Calculated properties

HSE predicts that rhombohedral In<sub>2</sub>Ta<sub>3</sub>Se<sub>6</sub>(10-11) surface (R32, no. 155) (thickness t = 10.1 Å) (remark: doubtful: it includes the strain energy of another functional's geometry) has a surface energy of 0.89 J/m². HSE predicts that hexagonal CoFe<sub>3</sub>Ta<sub>2</sub>(10-10) surface (P6<sub>3</sub>/mmc, no. 194) (thickness t = 8.1 Å) (remark: doubtful: it includes the strain energy of another functional's geometry) has a surface energy of 2.53 J/m². r²SCAN gives rhombohedral AlZn<sub>2</sub>Ca<sub>4</sub>(0001) surface (R-3m, no. 166) (thickness t = 8.4 Å) a surface energy of 0.44 J/m². r²SCAN predicts that the (010) surface of Ba2Y2O5 (C2/m) (6.4 Å film) has a surface energy of 0.90 J/m². MACE-MPA-0 (machine-learned potential) gives post-perovskite calcium iridate(110) surface (thickness t = 12.1 Å) a surface energy of 1.47 J/m². WC gives tetragonal Zn<sub>3</sub>Au<sub>2</sub>Nb(101) surface (P4/mmm, no. 123) (thickness t = 11.1 Å) (remark: doubtful: it includes the strain energy of another functional's geometry) a surface energy of 1.84 J/m². HISS+SOC gives hexagonal Al<sub>3</sub>IrCa<sub>3</sub>Si<sub>2</sub>(10-10) surface (P-62m, no. 189) (thickness t = 5.9 Å) (remark: doubtful: it includes the strain energy of another functional's geometry) a surface energy of 1.26 J/m². SevenNet-0 (machine-learned potential) predicts that a (010) slab of orthorhombic vanadium dioxide (VO<sub>2</sub>) (Cmcm, no. 63) (thickness t = 10.4 Å) has a surface energy of 1.89 J/m². HSE predicts that monoclinic Mo<sub>2</sub>Ti<sub>3</sub>WC<sub>6</sub>(100) surface (C2/m, no. 12) (thickness t = 9.2 Å) (remark: doubtful: it includes the strain energy of another functional's geometry) has a surface energy of 3.23 J/m². GGA-PBEsol predicts that trigonal WPtSrO<sub>6</sub>(11-20) surface (P312, no. 149) (thickness t = 5.2 Å) (remark: doubtful: a missing or small moment may come from starting with too little spin, or none) has a surface energy of 0.84 J/m². r²SCAN predicts that tetragonal In<sub>2</sub>Ti<sub>4</sub>Hf<sub>2</sub>C(101) surface (I4/mmm, no. 139) (thickness t = 14.7 Å) (remark: doubtful: the cells may differ in a second way, such as a distortion that only some of them made, so their differences needn't come from the stated change) has a surface energy of 1.73 J/m². r²SCAN predicts that double perovskite CoFeLa<sub>2</sub>O<sub>6</sub>(11-20) surface (R-3, no. 148) (thickness t = 8.2 Å) has a surface energy of 1.23 J/m². HSE gives rhombohedral VMgN<sub>2</sub>(11-20) surface (R-3m, no. 166) (thickness t = 5.8 Å) (remark: doubtful: it includes the strain energy of another functional's geometry) a surface energy of 2.00 J/m². HSE predicts that tetragonal TiZr<sub>2</sub>Mg(110) surface (P4/mmm, no. 123) (thickness t = 8.5 Å) (remark: doubtful: it includes the strain energy of another functional's geometry) has a surface energy of 1.62 J/m². GGA-PBEsol gives the (010) surface of MgPb3S3Se (Cm) (8.2 Å film) a surface energy of 0.40 J/m². r²SCAN gives the (11-20) surface of HfZrAsP (P-6m2) (9.2 Å film) a surface energy of 1.76 J/m².